DFT results

Cs2ZnZrSe4 (Fddd) by r²SCAN+rVV10 => volume 35.2 Å³ per atom
Hf (Im-3m) by DFT-r2SCAN => theoretical band gap 0.00 eV [experimental value: Hf (phase not stated): band gap 0 eV (a metal, no gap)]